DFT results

Compound & Symmetry & Case & Functional & Result \\
\hline
Mg$_{2}$Ga$_{2}$Se$_{5}$ & P-3m1 & - & HSE06 with spin–orbit coupling & undoped Seebeck coefficient with scattering by density of states (600 K) -1044 μV/K \\
Ca$_{3}$In$_{2}$As$_{4}$ & Pnnm & arsenic on the indium site & HSE06 & transition level above valence band (+1/0) 0.11 eV; transition level below conduction band (+1/0) 0.76 eV \\
Zr$_{4}$PtSi & P4/mcc & - & r2SCAN & net moment 0.00 μB per atom \\
Li$_{2}$C$_{2}$N$_{8}$·2H$_{2}$O & P-1 & 300 K & r²SCAN+rVV10 & median free path (heat carriers) 28 nm; median lifetime (heat carriers) 7.5 ps \\